Simulation summary

Task: estimate the GGA-PBEsol result for Ga2Te2S [Cc] (temperature: 300).
Answer: κ_L in the highest-conductivity direction (BTE, PBEsol, 300 K) 4.17 W/m·K, average lattice thermal conductivity of the isotopically pure crystal at 300 K (BTE, PBEsol) 3.32 W/m·K, proportion of heat-carrying phonon scattering caused by 4-phonon interactions at 300 K (Peierls-Boltzmann equation, DFT-PBEsol) 11.7 %, phonon mean free path at 50% cumulative lattice thermal conductivity at 300 K (BTE, PBEsol) 58.9 nm, κ_lat (a axis, 300 K, PBEsol BTE) 3.57 W/m·K and lattice thermal conductivity along the b axis at 300 K from the Boltzmann transport equation with PBEsol 2.58 W/m·K

Task: estimate the GGA-PBEsol result for MgHg2Se3 [Imm2] (temperature: 300) (remark: without scattering by electrons).
Answer: κ_L in the highest-conductivity direction (BTE, PBEsol, 300 K) 1.24 W/m·K, average lattice thermal conductivity of the isotopically pure crystal at 300 K (BTE, PBEsol) 0.99 W/m·K, κ_lat (a axis, 300 K, PBEsol BTE) 1.24 W/m·K, lattice thermal conductivity along the b axis at 300 K from the Boltzmann transport equation with PBEsol 0.78 W/m·K and κ_L along the c axis at 300 K from the phonon BTE with PBEsol 0.93 W/m·K